Calculations on TiCoSi in No. 189 (-0.75% strain applied along the [0001] axis) with LDA yield an electronic density of states near the Fermi level (within about 0.2 eV) of 0.774 states/eV per atom.
With PBEsol, we obtain for cubic double perovskite Ba<sub>2</sub>CdOsO<sub>6</sub> (at p = 3 GPa) an electronic density of states near the Fermi level (within about 0.2 eV) of 0.491 states/eV per atom, a spin polarization P close to the Fermi level of 91.57 % and a maximum atom-resolved spin moment of 0.799 μB.
With PBE+D3(BJ), we obtain for Cu<sub>2</sub>Al<sub>3</sub> in No. 71 (+1.6% strain along the [100] axis, no transverse cell relaxation) an electronic density of states near the Fermi level (within about 0.2 eV) of 0.351 states/eV per atom.
Calculations on TiTaRu2 in P4/mmm with PBEsol yield an electronic density of states near the Fermi level (within about 0.2 eV) of 0.773 states/eV per atom, an average Fermi velocity of 3.463 10⁵ m/s, a Drude ħω_p (rms average over x, y and z) of 4.802 eV, an in-plane Drude plasma frequency of 4.718 eV, a c-axis Drude plasma frequency of 4.966 eV and a ⟨ρλ⟩ (orientational average) of 9.395 10⁻¹⁶ Ω m².
Calculations on AuCd<sub>3</sub> in No. 221 (-0.8% (001) biaxial strain) with PBEsol yield an electronic density of states near the Fermi level (within about 0.2 eV) of 0.286 states/eV per atom, a strain-induced change in total energy of 0.637 meV atom⁻¹ and a mean in-plane stress (negative in compression) of -0.582 GPa.
Calculations on Ta<sub>2</sub>NbN<sub>3</sub> in No. 8 (-2% (001) biaxial strain) with PBE yield an electronic density of states near the Fermi level (within about 0.2 eV) of 0.049 states/eV per atom, a strain-induced change in total energy of 20.25 meV atom⁻¹ and a mean in-plane stress (negative in compression) of -15.29 GPa.
With revPBE+D3(BJ), we obtain for Bi<sub>3</sub>Se<sub>4</sub> in No. 166 an electronic density of states near the Fermi level (within about 0.2 eV) of 0.396 states/eV per atom.
With PBEsol, we obtain for CaCu5-type lanthanum pentanickel in No. 191 (+1.5% (11-20) biaxial strain) (remark: doubtful: the average over energy may be far from the value at the Fermi level itself, and can even change the other way) an electronic density of states near the Fermi level (within about 0.2 eV) of 1.059 states/eV per atom.
Calculations on tantalum phosphide in No. 187 (at p = 2.5 GPa) with LAK yield an electronic density of states near the Fermi level (within about 0.2 eV) of 0.134 states/eV per atom.
With r2SCAN, we obtain for gray tin (tin) (-1% (111) biaxial strain) an electronic density of states near the Fermi level (within about 0.2 eV) of 0.018 states/eV per atom.
Calculations on Ba<sub>2</sub>TiRuO<sub>6</sub> in No. 123 (lattice parameters set to Sr<sub>2</sub>TiRuO<sub>6</sub> values) with r2SCAN yield an electronic density of states near the Fermi level (within about 0.2 eV) of 0.358 states/eV per atom.
Calculations on Hf<sub>2</sub>WMoN<sub>4</sub> in No. 12 (+1.2% strain applied along the [010] axis) with r2SCAN yield an electronic density of states near the Fermi level (within about 0.2 eV) of 0.247 states/eV per atom, a strain-induced change in total energy of 2.044 meV atom⁻¹ and an axial stress under uniaxial loading (tensile positive) of 4.801 GPa.
Calculations on hexagonal molybdenum phosphide (-1% (0001) biaxial strain) with PBEsol yield an electronic density of states near the Fermi level (within about 0.2 eV) of 0.366 states/eV per atom, an average Fermi velocity of 6.536 10⁵ m/s, a strain-induced change in total energy of 3.775 meV atom⁻¹ and a mean in-plane stress (negative in compression) of -4.053 GPa.
With LDA, we obtain for ordered W<sub>0.5</sub>Mo<sub>0.5</sub>N in No. 25 (+0.75% strain applied along the [010] axis) an electronic density of states near the Fermi level (within about 0.2 eV) of 0.521 states/eV per atom and an average Fermi velocity of 5.276 10⁵ m/s.
With PBEsol, we obtain for BiGaN<sub>2</sub> in No. 166 an electronic density of states near the Fermi level (within about 0.2 eV) of 0.079 states/eV per atom.
With rev-vdW-DF2, we obtain for Ti<sub>2</sub>PtPdSi<sub>4</sub> in No. 6 (+2% strain along the [010] axis, no transverse cell relaxation) an electronic density of states near the Fermi level (within about 0.2 eV) of 0.428 states/eV per atom.
Calculations on cubic Laves phase ScNi<sub>2</sub> (-0.5% (001) biaxial strain) with PBE yield an electronic density of states near the Fermi level (within about 0.2 eV) of 0.772 states/eV per atom, a strain-induced change in total energy of 0.432 meV atom⁻¹ and a mean in-plane stress (negative in compression) of -0.993 GPa.
Calculations on B2 HfRu with PBEsol yield an electronic density of states near the Fermi level (within about 0.2 eV) of 0.234 states/eV per atom, an average Fermi velocity of 7.144 10⁵ m/s, an isotropic shear modulus μ (Hill approximation) of 104.7 GPa, a polycrystalline Young's modulus (Hill) of 270.2 GPa, a C<sub>11</sub> of 400.3 GPa and a C<sub>12</sub> of 121.9 GPa.
With r2SCAN, we obtain for delta-tungsten mononitride an electronic density of states near the Fermi level (within about 0.2 eV) of 0.493 states/eV per atom and an average Fermi velocity of 7.289 10⁵ m/s.
Calculations on NbWMoS<sub>6</sub> in No. 8 (+2% (100) biaxial strain) with GFN1-xTB (tight binding) yield an electronic density of states near the Fermi level (within about 0.2 eV) of 0.643 states/eV per atom.
With PBE, we obtain for NbMoS<sub>3</sub>Se in No. 156 (at p = 6 GPa) an electronic density of states near the Fermi level (within about 0.2 eV) of 0.417 states/eV per atom.
With PBEsol, we obtain for FeNiB<sub>2</sub> in No. 26 (-0.8% strain applied along the [010] axis) (remark: doubtful) an electronic density of states near the Fermi level (within about 0.2 eV) of 0.227 states/eV per atom.
With PBEsol, we obtain for Ta<sub>2</sub>NbC<sub>3</sub> in No. 139 (shear strain of +3% between the [100] and [001] directions) an electronic density of states near the Fermi level (within about 0.2 eV) of 0.278 states/eV per atom, a strain-induced change in total energy of 5.863 meV atom⁻¹ and a shearing stress of 5.642 GPa.
With rSCAN, we obtain for La<sub>2</sub>CoAlO<sub>6</sub> in No. 123 (remark: doubtful) an electronic density of states near the Fermi level (within about 0.2 eV) of 0.181 states/eV per atom and a spin polarization P close to the Fermi level of 58.87 %.
Calculations on Li<sub>6</sub>CSe in No. 187 with optB86b-vdW yield an electronic density of states near the Fermi level (within about 0.2 eV) of 0.101 states/eV per atom.
With PBEsol, we obtain for MoZrCN in No. 123 (lattice parameters set to HfZrCN values) an electronic density of states near the Fermi level (within about 0.2 eV) of 0.552 states/eV per atom, an average Fermi velocity of 5.320 10⁵ m/s, an isotropic shear modulus μ (Hill approximation) of 137.1 GPa, a polycrystalline Young's modulus (Hill) of 335.7 GPa, a C<sub>11</sub> of 390.9 GPa and a C<sub>12</sub> of 121.3 GPa.
With PBEsol, we obtain for TaWCSi in No. 12 ((001) biaxial strain, ε<sub>∥</sub> = +2.4%, ε<sub>⊥</sub> = 0) an electronic density of states near the Fermi level (within about 0.2 eV) of 0.419 states/eV per atom, a strain-induced change in total energy of 26.76 meV atom⁻¹ and a mean in-plane stress (negative in compression) of 13.17 GPa.
Calculations on TaAl<sub>2</sub> in No. 180 (at p = 4 GPa) with AM05 yield an electronic density of states near the Fermi level (within about 0.2 eV) of 0.678 states/eV per atom.
With TPSS, we obtain for Cs<sub>2</sub>InCoF<sub>6</sub> in No. 225 an electronic density of states near the Fermi level (within about 0.2 eV) of 0.890 states/eV per atom, a spin polarization P close to the Fermi level of -94.20 % and a maximum atom-resolved spin moment of 2.481 μB.
With PBE+D3(BJ), we obtain for ordered Zr<sub>0.5</sub>Ti<sub>0.5</sub>Se<sub>2</sub> in No. 10 (-1.5% (100) biaxial strain) an electronic density of states near the Fermi level (within about 0.2 eV) of 0.238 states/eV per atom, a strain-induced change in total energy of 4.411 meV atom⁻¹ and a mean in-plane stress (negative in compression) of -2.013 GPa.
Calculations on InAlNSb in No. 8 (-1% (010) biaxial strain) with PBEsol (remark: doubtful) yield an electronic density of states near the Fermi level (within about 0.2 eV) of 0.228 states/eV per atom and a strain-induced change in total energy of 1.072 meV atom⁻¹.
Calculations on PtNiSi2 in Pmc21 with LDA yield an electronic density of states near the Fermi level (within about 0.2 eV) of 0.239 states/eV per atom.